Calculated properties

GGA-PBEsol run on monoclinic W₄FeNiB₄ (#12), (100)-plane biaxial strain: +1.5% finished: electronic density of states near the Fermi level (within about 0.2 eV) = 0.397 states/eV per atom, strain-induced change in total energy = 9.374 meV atom⁻¹, average in-plane normal stress (+ tensile, − compressive) = 9.772 GPa
GGA-PBEsol run on orthorhombic Zr₂W (#65) finished: electronic density of states near the Fermi level (within about 0.2 eV) = 1.328 states/eV per atom
TPSS run on tetragonal Zr₂Ge₂TeO (#99), under 7.5 GPa pressure (remark: doubtful: the average over energy may be far from the value at the Fermi level itself, and can even change the other way) finished: electronic density of states near the Fermi level (within about 0.2 eV) = 0.161 states/eV per atom
LAK run on rhombohedral RhCo₃ (#166) finished: electronic density of states near the Fermi level (within about 0.2 eV) = 0.817 states/eV per atom, ⟨vF⟩ = 4.124 10⁵ m/s, electron spin polarization in an energy window around EF = -66.43 %, largest on-site spin moment = 2.034 μB
r²SCAN run on tetragonal LiCu₂ (#139) finished: electronic density of states near the Fermi level (within about 0.2 eV) = 0.293 states/eV per atom
DFT-LDA run on hexagonal Cu₆ZnGe (#187), uniaxial [0001] strain of -1% finished: electronic density of states near the Fermi level (within about 0.2 eV) = 0.302 states/eV per atom
r²SCAN run on cubic Cu₃HgC (#221), (001)-plane biaxial strain: -2.4% finished: electronic density of states near the Fermi level (within about 0.2 eV) = 0.278 states/eV per atom
PBE+D3(BJ) run on AuIn2Bi2 (I4mm) finished: electronic density of states near the Fermi level (within about 0.2 eV) = 0.527 states/eV per atom
rev-vdW-DF2 run on NbNBr (Pmn21), +1.5% uniaxial strain along [100] finished: electronic density of states near the Fermi level (within about 0.2 eV) = 0.481 states/eV per atom, strain-induced change in total energy = 2.111 meV atom⁻¹, uniaxial normal stress (compression negative) = 1.990 GPa
PBE+D3(BJ) run on orthorhombic LaYTe₆ (#38), (001)-plane biaxial strain: +0.8% (remark: doubtful) finished: electronic density of states near the Fermi level (within about 0.2 eV) = 0.271 states/eV per atom
GGA-PBEsol run on MoN (I4/mmm) finished: electronic density of states near the Fermi level (within about 0.2 eV) = 0.453 states/eV per atom, ⟨vF⟩ = 4.913 10⁵ m/s
GGA-PBEsol run on WVO4 (Cmmm), -1% biaxial strain in the (001) plane finished: electronic density of states near the Fermi level (within about 0.2 eV) = 0.563 states/eV per atom
GGA-PBE run on orthorhombic Ba₂SbNbO₆ (#25) finished: electronic density of states near the Fermi level (within about 0.2 eV) = 0.127 states/eV per atom
GGA-PBEsol run on beta′-AgCd finished: electronic density of states near the Fermi level (within about 0.2 eV) = 0.244 states/eV per atom, ⟨vF⟩ = 14.73 10⁵ m/s
DFT-LDA run on ThSi2 (I41/amd) finished: electronic density of states near the Fermi level (within about 0.2 eV) = 0.714 states/eV per atom
GGA-PBE run on ordered ZrSSe₀.₅Te₀.₅, isolated sheet, using the Mo₂S₂SeTe cell parameters finished: electronic density of states near the Fermi level (within about 0.2 eV) = 0.772 states/eV per atom
SCAN run on cubic CoMoRuAu (#216), under 2 GPa pressure (remark: doubtful) finished: electronic density of states near the Fermi level (within about 0.2 eV) = 0.897 states/eV per atom, ⟨vF⟩ = 2.971 10⁵ m/s, electron spin polarization in an energy window around EF = -10.82 %, largest on-site spin moment = 1.920 μB
r²SCAN run on hexagonal Cd₂Bi (#194), under 6 GPa pressure finished: electronic density of states near the Fermi level (within about 0.2 eV) = 0.387 states/eV per atom
revPBE run on cubic CuZr (#221), +3% biaxial strain in (111), no Poisson relaxation finished: electronic density of states near the Fermi level (within about 0.2 eV) = 1.218 states/eV per atom, ⟨vF⟩ = 2.909 10⁵ m/s, electron spin polarization in an energy window around EF = -11.39 %, largest on-site spin moment = 0.392 μB
GGA-PBE run on tetragonal LiLaAg₂ (#123), uniaxial [110] strain of -1.6% finished: electronic density of states near the Fermi level (within about 0.2 eV) = 0.692 states/eV per atom, ⟨vF⟩ = 5.025 10⁵ m/s, strain-induced change in total energy = 0.473 meV atom⁻¹, uniaxial normal stress (compression negative) = -0.354 GPa
GGA-PBE run on RhO₂, isolated sheet, in-plane strain: -1%, biaxial finished: electronic density of states near the Fermi level (within about 0.2 eV) = 0.992 states/eV per atom, strain-induced change in total energy = 3.237 meV atom⁻¹, avg. in-plane σ2D (tension > 0) = -1.842 N/m
vdW-DF-cx run on tetragonal InAgTe₂ (#113) (remark: doubtful) finished: electronic density of states near the Fermi level (within about 0.2 eV) = 0.233 states/eV per atom
GGA-PBE run on orthorhombic CoAuC₂ (#38), using the CoCuC₂ cell parameters finished: electronic density of states near the Fermi level (within about 0.2 eV) = 0.564 states/eV per atom, ⟨vF⟩ = 2.973 10⁵ m/s, electron spin polarization in an energy window around EF = -17.57 %, largest on-site spin moment = 0.671 μB
GGA-PBEsol run on Ta2NbMoC2 (P3m1) finished: electronic density of states near the Fermi level (within about 0.2 eV) = 0.339 states/eV per atom